We ran DFT-PBEsol on the neutral point defect Li_i in AmCl3 (P63/m, No. 176) (24-atom cell) and found that its net magnetic moment of the simulation cell (spin only) is 37 μ_B and its maximum local spin moment is 5.895 μ_B.
We ran TASK on the point defect S_I in β-CuI (P-3m1, No. 164) (1 in 18) and found that its net magnetic moment of the simulation cell (spin only) is 0.994 μ_B and its maximum local spin moment is 0.120 μ_B.
We ran r2SCAN+rVV10 on the neutral point defect Fe_Cr in Cr2FeKO8 (C2/m, No. 12) (36-atom cell) (remark: not the ground state) and found that its net magnetic moment of the simulation cell (spin only) is 17 μ_B and its maximum local spin moment is 3.953 μ_B.
We ran rVV10 on the neutral point defect C_Cu in Cu2PtC6N8H6 (P-3m1, No. 164) (69-atom cell) (remark: doubtful: the cell isn't fully relaxed) and found that its net magnetic moment of the simulation cell (spin only) is 1 μ_B and its maximum local spin moment is 0.597 μ_B.
We ran DFT (r2SCAN) on the point defect Se_Br in Br3ClFr4 (Pm-3m, No. 221) (1 in 12) and found that its net magnetic moment of the simulation cell (spin only) is 1 μ_B and its maximum local spin moment is 0.862 μ_B.
When the neutral point defect V_Ga in a sheet of FGaS (48-atom cell) is calculated with r2SCAN+D3(BJ), the net magnetic moment of the simulation cell (spin only) is 3 μ_B and the maximum local spin moment is 0.584 μ_B.
We ran DFT (r2SCAN) on the neutral point defect Ta_i in Cl4Ta (C2/m, No. 12) (40-atom cell) and found that its net magnetic moment of the simulation cell (spin only) is 1 μ_B and its maximum local spin moment is 0.188 μ_B.
We ran hybrid DFT (HSE06) on GaGeIn7P7 (P1, No. 1) (far pair) (remark: doubtful) and found that its net magnetic moment of the simulation cell (spin only) is 0.500 μ_B and its maximum local spin moment is 0.076 μ_B.
We ran DFT-PBEsol on the point defect Sn_Sb in F6Rb3Sb (R3, No. 146) (1 in 4) and found that its net magnetic moment of the simulation cell (spin only) is 1 μ_B and its maximum local spin moment is 0.225 μ_B.
We ran DFT (r2SCAN) on the point defect Cd_Cu in Br4Cu2Zn (P-42m, No. 111) (1 in 8) and found that its net magnetic moment of the simulation cell (spin only) is 0.932 μ_B and its maximum local spin moment is 0.282 μ_B.
We ran DFT-PBEsol on the neutral point defect V_Co (site 3 of 3) in Co7Nb3Ti3 (R3m, No. 160) (52-atom cell) (remark: doubtful: two programs disagree under PBEsol) and found that its net magnetic moment of the simulation cell (spin only) is 5.933 μ_B.
We ran DFT (r2SCAN) on the point defect Ge_As in As2Sr3 (C2/m, No. 12) (1 in 14) and found that its net magnetic moment of the simulation cell (spin only) is 1 μ_B and its maximum local spin moment is 0.447 μ_B.
When the point defect As_Te in Ga2S2Te (I41md, No. 109) (1 in 6) is calculated with PBEsol+D3(BJ), the net magnetic moment of the simulation cell (spin only) is 1 μ_B and the maximum local spin moment is 0.296 μ_B.
We ran SOGGA on the point defect Pb_Ga in Ga2O7Si2 (P21/c, No. 14) (1 in 8) and found that its net magnetic moment of the simulation cell (spin only) is 0.999 μ_B and its maximum local spin moment is 0.276 μ_B.
We ran v2-sregTM on the neutral point defect Te_I in IInTe (C2/m, No. 12) (36-atom cell) and found that its net magnetic moment of the simulation cell (spin only) is 1.065 μ_B and its maximum local spin moment is 0.433 μ_B.
We ran DFT-PBEsol on Cs substituting for Rb (12-fold site) in Rb3ErP2O8 (P-3m1) (16.7% Cs) and found that its net magnetic moment of the simulation cell (spin only) is 6 μ_B and its maximum local spin moment is 2.856 μ_B.
We ran hybrid DFT (HSE06) on the neutral point defect V_Se (site 1 of 4) in Mn3Se4Te2 (P3m1, No. 156) (36-atom cell) (remark: doubtful: the k-mesh, or the interpolation on it, may be too coarse) and found that its net magnetic moment of the simulation cell (spin only) is 38.89 μ_B.
When Ni substituting for Cu in MgCu2SiSe4 (Pmn21) (1 in 8) is calculated with DFT (r2SCAN), the net magnetic moment of the simulation cell (spin only) is 1 μ_B and the maximum local spin moment is 0.894 μ_B.
When a neutral Se vacancy (site 2 of 2) in Hf5S8Se2 (P3m1) (45-atom cell) is calculated with r2SCAN+D3(BJ), the net magnetic moment of the simulation cell (spin only) is 1.911 μ_B and the maximum local spin moment is 0.265 μ_B.
When the point defect Lu_Eu (site 2 of 2) in Eu2S4Si (P21/m, No. 11) (12.5% Lu) is calculated with r2SCANh (remark: doubtful), the net magnetic moment of the simulation cell (spin only) is 49 μ_B and the maximum local spin moment is 6.613 μ_B.
We ran DFT (LDA) on a neutral N vacancy in Y2NCl3 (Pbcn) (24-atom cell) and found that its net magnetic moment of the simulation cell (spin only) is 1 μ_B and its maximum local spin moment is 0.315 μ_B.
We ran mBEEF on the point defect Sb_Se (next to 3 Mg and 1 Zn) in CdMg2Se5Zn2 (Imm2, No. 44) (10% Sb) (remark: doubtful: the moment doesn't fit the electron count, so bands are partly filled on this k-mesh) and found that its net magnetic moment of the simulation cell (spin only) is 0.778 μ_B and its maximum local spin moment is 0.211 μ_B.
We ran DFT-PBEsol on the point defect Rh_Si (site 1 of 2) in beta-B3Si (1 in 8) (remark: doubtful: the moment doesn't fit the electron count, so bands are partly filled on this k-mesh) and found that its net magnetic moment of the simulation cell (spin only) is 0.544 μ_B and its maximum local spin moment is 0.175 μ_B.
We ran DFT (r2SCAN) on the point defect Sn_As in AsH6NO4 (I-42d, No. 122) (1 in 4) and found that its net magnetic moment of the simulation cell (spin only) is 1 μ_B.
We ran r2SCAN+D3(BJ) on the point defect Sb_Te (site 4 of 4) in TaTe8V3 (P-6m2, No. 187) (1 in 24) (remark: doubtful) and found that its net magnetic moment of the simulation cell (spin only) is 11.81 μ_B.
We ran rVV10 on the point defect Ag_Cd in CdHg5S6 (P1, No. 1) (1 in 4) and found that its net magnetic moment of the simulation cell (spin only) is 0.976 μ_B and its maximum local spin moment is 0.174 μ_B.
When the neutral point defect H_i in CdCl6KSb (P312, No. 149) (27-atom cell) is calculated with optB88-vdW, the net magnetic moment of the simulation cell (spin only) is 1 μ_B and the maximum local spin moment is 0.365 μ_B.
When the neutral point defect V_Ni in Ba4NiO6 (R-3c, No. 167) (44-atom cell) is calculated with r2SCAN+rVV10, the net magnetic moment of the simulation cell (spin only) is 4 μ_B and the maximum local spin moment is 0.198 μ_B.
We ran DFT (LDA) on the point defect Te_Mg in geikielite (MgO3Ti) (1 in 8) and found that its net magnetic moment of the simulation cell (spin only) is 1.993 μ_B and its maximum local spin moment is 0.290 μ_B.
We ran DD-RSH-CAM on the neutral point defect Se_Ag in AgCaLaSe3 (Cmcm, No. 63) (36-atom cell) and found that its net magnetic moment of the simulation cell (spin only) is 1 μ_B and its maximum local spin moment is 0.272 μ_B.
When the point defect W_Si in 2H-CSi (1 in 36) is calculated with DFT (r2SCAN), the net magnetic moment of the simulation cell (spin only) is 2 μ_B.
We ran DFT (r2SCAN) on the point defect In_Zn (site 1 of 2) in O8V2Zn3 (Cmce, No. 64) (1 in 6) and found that its net magnetic moment of the simulation cell (spin only) is 1 μ_B and its maximum local spin moment is 0.382 μ_B.